{"compound": "clean W(110) surface versus an a-SiO₂ surface with 4.1 OH groups per nm²", "system": "initial uptake of (cyclopentadienyl)tris(dimethylamido)hafnium after the inhibitor methanesulfonic acid (100 Pa; a full layer wherever it stays), precursor partial pressure 10 Pa", "method": "transition-state theory on r2SCAN+rVV10 (no better than guessing on published processes)", "remark": "this method missed its lab check on sticking probabilities; first steps on ideal surfaces, not a film's selectivity; one patch of a glass that a learned potential made; the limits are for a further step that takes 1 s or no time; the slab has a lower form; this approach missed its lab check on selectivity; uptake on SiO2 is rough; uptake on W(110) is rough", "lower limit of log_10[R_uptake(W(110))/R_uptake(SiO₂)] at 150 °C": -0.7, "lower limit of log_10[R_uptake(W(110))/R_uptake(SiO₂)] at 250 °C": -0.9, "upper limit of log10(R_W(110)/R_SiO₂) for uptake at 150 °C": 9.6, "upper limit of log10(R_W(110)/R_SiO₂) for uptake at 250 °C": 7.4}